Simulation summary

r²SCAN+rVV10 predicts that eta-AuSn₄ [Ccce, #68] (uniaxial strain ∥ [100]: -3%) has a density of states N(E) averaged over approximately E_F ± 0.2 eV of 0.396 states/eV per atom. mBEEF gives tetragonal Ag₅Au [P4/mmm, #123] a density of states N(E) averaged over approximately E_F ± 0.2 eV of 0.269 states/eV per atom. TASK gives tetragonal ordered NaBr₀.₇₅I₀.₂₅ [I4̄2m, #121] an electron band mass of 0.45 mₑ. PET-MAD-S 1.6+D3(BJ) (machine-learned potential) gives Sr2YAgF8 [I4/mmm] (remark: without LO-TO splitting) an ω_max(Γ) of 425 1/cm. GFN1-xTB (tight binding) gives trigonal C₆Si₅W [P3m1, #156] a density of states N(E) averaged over approximately E_F ± 0.4 eV of 0.206 states/eV per atom. r²SCAN+D3(BJ) predicts that monoclinic ordered Cd₀.₅Mg₀.₂₅Zn₀.₂₅S₀.₅Se₀.₅ [Pm, #6] has an electron band mass of 0.17 mₑ. r2SCAN meta-GGA gives hexagonal Co₂In₃Ti₃ [P6̄2m, #189] an average volume per atom of 16 A^3/atom. r²SCAN+SOC predicts that alpha-NbPd₃ ((110)-plane biaxial strain: -1.5%) has a density of states N(E) averaged over approximately E_F ± 0.2 eV of 0.445 states/eV per atom, a ⟨v_F⟩ of 4.761 10⁵ m/s, an energy difference ΔE with respect to the unstrained lattice of 8.375 meV per atom and an average in-plane stress (tensile positive) of -5.971 GPa. HSE06 hybrid DFT predicts that orthorhombic ordered Sn₀.₂₅Si₀.₇₅ [Imm2, #44] (uniaxial strain ∥ [001]: -1.6%) has a calculated bandgap energy of 0.6 eV. PET-OMat-S (machine-learned potential) predicts that hexagonal FeGe [P6/mmm] (-3.6% uniaxial strain along [1-100]) has a lowest zone-center optical phonon frequency (negative if imaginary) of 139.2 1/cm. PET-OMat-S (machine-learned potential) predicts that LaLiZn2Al [Imm2] has an average volume per atom of 20 A^3/atom. r2SCAN meta-GGA predicts that rhombohedral ordered In₀.₅GaAl₀.₅O₃ [R3̄, #148] (remark: without LO-TO splitting) has an ω_max(Γ) of 701 1/cm.